Calculated properties

Q: What does DFT (r2SCAN) give for Sn substituting for Te in PtTe2 (P-3m1) (8.33% Sn)?
A: The unit-cell parameter a is 4.058 Å, the c is 5.364 Å, the average nearest-neighbor distance at the 3-coordinate dopant site is 2.720 Å and the atomic volume change ΔΩ/Ω$_0$ is -2.133 %.

Task: estimate the DFT (r2SCAN) result for the neutral N interstitial in CaPtP (P2$_1$3, #198) (24-atom supercell).
Answer: mean density of states in a window of roughly ±0.4 eV centred on E$_F$ 0.343 states/eV per atom

Q: What does DFT (PBEsol) give for a (010) slab of Mn$_6$Co$_5$Ga (Cmmm, #65) (film thickness 12.0 Å)?
A: The magnetic moment is 1.95 μB/atom.

Task: estimate the DFT (r2SCAN) result for Ba2CaPbTi4O12 (Fmm2).
Answer: E$_f$ -3.18 eV/atom

Task: estimate the r²SCAN-L result for LaRhAsO (P4/nmm, #129).
Answer: mean density of states in a window of roughly ±0.2 eV centred on E$_F$ 0.580 states/eV per atom

Task: estimate the MACE-MPA-0 (machine-learned potential) result for Mg$_3$Ag$_2$Ga$_9$ (C2/m, #12) (remark: without LO-TO splitting).
Answer: highest phonon wavenumber at q = 0 (without LO–TO splitting) 198 cm^-1

Q: What does DFT (r2SCAN) give for WMo15 (Cmmm)?
A: The mean density of states in a window of roughly ±0.4 eV centred on E$_F$ is 0.596 states/eV per atom.

Task: estimate the r²SCAN+D3(BJ) result for a freestanding sheet of BiSb$_2$GaTe$_6$ (Cm, #8) (1L nanosheet).
Answer: E$_f$ -0.12 eV/atom

Q: What does DFT (r2SCAN) give for a Li substitutional on Ga in MgLa$_2$Ga$_2$ (P4/mbm, #127) (1-in-12 replacement)?
A: The mean density of states in a window of roughly ±0.4 eV centred on E$_F$ is 0.946 states/eV per atom.

Q: What does DFT (r2SCAN) give for a P substitutional on N in Fe$_7$InN$_2$ (Fm$\bar{3}$m, #225) (1-in-8 replacement)?
A: The unit-cell parameter a is 7.776 Å, the average nearest-neighbor distance at the 6-coordinate dopant site is 2.225 Å and the atomic volume change ΔΩ/Ω$_0$ is 3.315 %.

Task: estimate the mBEEF result for a neutral missing O atom in Ba$_2$YAuO$_6$ (Fm$\bar{3}$m, #225) (40-atom supercell, elemental reference states) (remark: doubtful: it includes the strain energy of another functional's geometry).
Answer: defect formation enthalpy ΔH$_f$ 1.82 eV

Q: What does DFT (PBEsol) give for RuIr$_4$ (R$\bar{3}$m, #166)?
A: The volume per atom is 13.9 A^3/atom.

Q: What does DFT (PBEsol) give for an Ag substitutional on Au (site 3 of 4) in Pd$_3$Au$_8$ (C2/m, #12) (1-in-24 replacement)?
A: The mean density of states in a window of roughly ±0.4 eV centred on E$_F$ is 0.327 states/eV per atom.

Task: estimate the DFT (r2SCAN) result for a P substitutional on S (site 1 of 8) in BeCdZn$_2$S$_4$ (Cm, #8) (1-in-16 replacement).
Answer: unit-cell parameter a 25.40 Å, b-axis length 3.768 Å, c 6.580 Å, average nearest-neighbor distance at the 4-coordinate dopant site 2.398 Å and atomic volume change ΔΩ/Ω$_0$ -0.126 %

Task: estimate the rVV10 result for Cd substituting for Ga (site 3 of 7) in Ga7AlTe2Se6 (P3m1) (1 in 28) (remark: doubtful: the moment doesn't fit the electron count, so bands are partly filled on this k-mesh).
Answer: calculated energy gap between occupied and unoccupied states 0.000 eV

Q: What does DFT-LDA give for a P substitutional on S (site 2 of 4) in Mo$_3$SnS$_4$Se$_4$ (P3m1, #156) (1-in-12 replacement)?
A: The mean density of states in a window of roughly ±0.4 eV centred on E$_F$ is 0.222 states/eV per atom.